| Compound | Symmetry | Case | Theory | γ_surf [J/m^2] |
|---|---|---|---|---|
| Ta₄RuNi(100) slab | #97 | film thickness 9.4 Å | MACE-MPA-0 (machine-learned potential) | 2.45 |